Simulation summary

* trigonal ScAl5N6 (#156), under biaxial strain of -1.5% in the (0001) plane: DFT-r2SCAN calculated smallest direct gap 3.326 eV